Computed values

At the r²SCAN with HSE06 band edges level, interstitial As in Dy2O3 (Ia-3) (remark: a lower state may be missing; such peaks were too low in GaN) shows a free-to-bound emission peak (radiative hole capture, initial q = -1) of 1.66 eV.
At the r²SCAN with HSE06 band edges + a polaron self-interaction correction level, Zr on Al's site in YAG (Y3Al5O12) (Ia-3d) (on the 16a site with 6 O neighbours at a mean 1.92 Å) (remark: such peaks were too low in GaN; this method missed its lab check on levels) shows a free-to-bound emission peak (radiative hole capture, initial q = 0) of 4.23 eV.